rhombohedral AuIr2Sc4 [#166] / DFT-PBEsol / formation energy -0.8 eV per atom
Zr2N2Se [P63/mmc] / PET-OMAD-S+D3(BJ) (machine-learned potential) / lowest optical phonon at the zone centre (negative if imaginary) 78.87 cm⁻¹
tetragonal Sr4SbBiO [#107] / HSEsol / theoretical band gap 1.5 eV
monoclinic Sc2Te3 [#15], P = 6 GPa / PET-OMAD-S (machine-learned potential) / lowest optical phonon at the zone centre (negative if imaginary) 38.01 cm⁻¹
monoclinic Cu3Y2LaO6 [#12] / MACE-MPA-0+D3(BJ) (machine-learned potential) / volume 16 Å³ per atom
cubic Ag4PdCa [#216] / BLYP / density of states within about 0.2 eV of the Fermi level 0.286 states/eV per atom
monoclinic BaAuNaTe2 [#13] / DFT (r2SCAN) (remark: doubtful) / mean electron effective mass 0.40 electron masses
tetragonal AlGaHf [#129] / LAK (remark: doubtful: it includes the strain energy of another functional's geometry) / formation energy -0.4 eV per atom